Simulation summary

At the rVV10 level, C20H13Br2N in P-1, triclinic shows a min. optical phonon freq. at Γ (imag. as negative) of 19.80 cm-1.
At the hybrid DFT (HSE06) level, RbCrF3 in C2/m shows a D_calc of 3.457 g/cm³, a mean nearest-neighbour distance of 2.125 Å, a lattice parameter a of 10.78 Å, a lattice parameter b of 6.003 Å, a c-axis lattice parameter of 5.857 Å and a conventional unit-cell parameter β of 99.49 degrees.
According to hybrid DFT (HSE06), an ultrathin sheet of CrCoS2Br2 (εxx = +2%, other strain components zero, x ∥ shortest lattice vector) has a valence band maximum below the vacuum level of 6.65 eV.
According to PET-OMat-S (machine-learned potential), SnCaS2 in P4/nmm, tetragonal (P21/m starting geometry) has a mean atomic volume of 24.4 Å³ per atom.
According to WC, Pb3SSeTe in P3m1, trigonal has a mean atomic volume of 29.6 Å³ per atom.
At the r2SCAN+D3(BJ) level, Ga2ScSb3As6 in P3m1, trigonal shows an electronic density of states near the Fermi level (within about 0.4 eV) of 0.330 states/eV per atom.
At the rVV10 level, As2SeTe2 in R-3m, rhombohedral (with the lattice vectors of Sc2SeTe2) shows a compression modulus of 35 GPa.
At the EAM (force field) level, Ni3Pt2Co2 in R-3m, rhombohedral (-2.4% strain applied along the [1-100] axis) shows a mean atomic volume of 12.0 Å³ per atom.
According to BEEF-vdW, C12H36Cl12O6S6Tc3 in P-1, triclinic has a highest spin magnetic moment among all atomic sites of 2.377 μB.
According to PET-OMat-S (machine-learned potential), ScNi2B2C in I4/mmm has a second-order elastic constant C44 of 47.88 GPa, a highest Γ-point phonon frequency of the simulation cell of 1326 cm-1, a polycrystalline Poisson's ratio ν (Hill average) of 0.334, a longitudinal sound velocity vl (polycrystalline) of 7.311 km s⁻¹, a transverse elastic wave velocity in the polycrystal of 3.650 km s⁻¹ and a ΘD (elastic) of 563.2 K.
At the DFT (r2SCAN) level, Sn4H8N2S2 in C2/c (-1% biaxial strain in the (001) plane) shows a calculated band gap of 1.76 eV.
At the LDA+U level, plutonium sesquioxide in P-3m1, trigonal (remark: doubtful) shows an electronic density of states near the Fermi level (within about 0.2 eV) of 0.709 states/eV per atom and a spin polarization near EF of 100 %.